First-principles data

CaLaPt4In2 in P-6m2, #187, (11-20)-oriented surface, slab thickness = 9.2 Å by HSE06 (remark: doubtful: it includes the strain energy of another functional's geometry) → surface formation energy 1.07 J/m^2
MgHf5N6 in C2/m, #12, (010)-oriented surface, slab thickness = 4.7 Å by vdW-DF2 (remark: doubtful: it includes the strain energy of another functional's geometry) → surface formation energy 2.84 J/m^2
OsSbTe in P2_1/c, #14, (100)-oriented surface, slab thickness = 12.1 Å by HSE03 (remark: doubtful: it includes the strain energy of another functional's geometry) → surface formation energy 1.15 J/m^2
Nb4VGa3 in I4/mcm, #140, (101)-oriented surface, slab thickness = 11.1 Å by HSE06 (remark: doubtful: it includes the strain energy of another functional's geometry) → surface formation energy 2.43 J/m^2
Ga5NP3As in R3m, #160, (11-20)-oriented surface, slab thickness = 5.6 Å by PBEsol → surface formation energy 0.74 J/m^2
La2RhSn4 in Amm2, #38, (110)-oriented surface, slab thickness = 6.5 Å by r2SCAN+rVV10 → surface formation energy 0.98 J/m^2
MgSnGe2O6 in C2/c, (001) surface, 8.0 Å film by HSE06 → surface formation energy 0.89 J/m^2
Hf3Pd2NiGaAl2 in Amm2, #38, (010)-oriented surface, slab thickness = 12.2 Å by mBEEF (remark: doubtful: it includes the strain energy of another functional's geometry) → surface formation energy 2.06 J/m^2